Computed values

FeCoSi (iron cobalt silicide) [P-62m] was studied in DFT-r2SCAN, where its formation enthalpy equals -0.3 eV per atom.